Simulation summary

Compound & Case & Method & Result \\
\hline
SiClN(CH$_{3}$)$_{2}$/IrSi(011), Si-terminated, axes b < a < c & - & rev-vdW-DF2 & closest N(ads)–Si(surf) contact 1.96 Å; closest Si(ads)–Ir(surf) contact 2.32 Å; shortest Si(adsorbate)–Si(surface) bond length 2.80 Å; C–N bond length in the adsorbate 1.49 Å; N–Si bond length in the adsorbate 1.92 Å; Si–Cl bond length in the adsorbate 2.09 Å \\
pyridine adsorbed on bare CoSi2(111), ending in a Si-Co-Si trilayer & non-dissociative adsorption, θ = 0.91 nm⁻² & rev-vdW-DF2 & shortest bond length between an N atom of the adsorbate and an Si atom of the surface 1.94 Å \\